Calculated properties

gaseous NiOBr, name: bromooxonickel by binary-encounter-Bethe (BEB) theory on G0W0 levels//ωB97X-D3(BJ) (remark: not checked against measurements) → total electron-impact ionization cross section at 100 eV 8.73 Å², total electron-impact ionization cross section at 200 eV 7.44 Å², total electron-impact ionization cross section at 500 eV 4.79 Å², total electron-impact ionization cross section at 1000 eV 3.05 Å²
gaseous IrF3, name: iridium trifluoride by binary-encounter-Bethe (BEB) theory on G0W0 levels//ωB97X-D3(BJ) (remark: not checked against measurements) → total electron-impact ionization cross section at 100 eV 9.10 Å², total electron-impact ionization cross section at 200 eV 8.11 Å², total electron-impact ionization cross section at 500 eV 5.26 Å², total electron-impact ionization cross section at 1000 eV 3.33 Å²